First-principles data

Compound, System, Functional, Remark, Formation energy at the electrode's Fermi level (against fcc Al and N2 molecules) [eV]
Al_N in an amorphous-HfO2 stack with TiN(001) electrodes on both sides, "2.6 Å from the electrode's outermost atomic layer at interface 1, bonded to 5 Ti, 8.6×10¹³ cm⁻²", hybrid DFT (HSE06), one site in one model; the defect moves or rebonds away from this site; includes a wider rearrangement of the stack; a hybrid's energy for a metal is a doubtful reference; not checked against measurements, 3.14